DFT results

According to r²SCAN, TiPt [Pnma] has an interband ε2 (3 eV) of 17 and an interband ε2 (5 eV) of 15. According to r²SCAN, Pt4Mg [I4/m, no. 87] has an interband ε2 (3 eV) of 14 and an interband ε2 (5 eV) of 5.2.